Calculated properties

Calculations on the ligand transfer F* + B(OCH3)3 → OCH3* + BF(OCH3)2, which hands OCH3 to a top Si atom (originally bonded to 3 O and 1 F) on low-cristobalite SiO2(101) with 4.9 F per nm² (1.63 nm² surface cell) with r2SCAN+rVV10 (remark: not checked against measurements) yield an adsorption energy of the reactant in the initial state, negative when bound of -0.42 eV, an energy of reaction between the separated reactants and the separated products of 0.11 eV, a ΔE_rxn (separated reactants → adsorbed products, before desorption) of -0.33 eV and an energy of the desorbed gaseous product relative to its adsorbed state of 0.44 eV. With HSE06-D3(BJ)//r2SCAN+rVV10 with a CCSD(T) cluster correction, we obtain for the etch step (*Si)SiBr3 + Br(g) → *Si• + SiBr4(g) (Br• breaking the last Si-Si back bond; once the site has reacted with 2 HBr) on Si(111), with one H on each top Si atom (1.15 nm² cell) (remark: not checked against measurements; without the halogen atom's spin-orbit coupling) an adsorption energy of the reactant in the initial state, negative when bound of -0.17 eV. With HSE06-D3(BJ)//r2SCAN+rVV10, we obtain for the reaction Ge-H* + Ta(NMe2)5 → Ge-Ta(NMe2)4* + HNMe2 (ligand exchange on a hydrogen-ended surface) on 2×1-reconstructed Ge(100) with each dimer atom terminated by one H (1.28 nm² surface cell) (remark: not checked against measurements) a ΔE_ads before reaction (negative if bound) of -1.02 eV and an E(separated products) − E(separated reactants) of -0.98 eV.